First-principles data

hybrid DFT (HSE06) gives silver substituting for magnesium in MgO (space group Fm-3m) (in the q = -1 charge state) an isotropic on-site force constant of Ag of 8.9 eV/Å². DFT (r2SCAN) gives silver substituting for silicon in 3C-SiC (space group F-43m) (neutral defect with 3 unpaired electrons) an isotropic on-site force constant of Ag of 11.5 eV/Å². hybrid DFT (HSE06) predicts that silver substituting for indium in cubic InP (space group F-43m) (in the q = -2 charge state) has an isotropic on-site force constant of Ag of 4.4 eV/Å².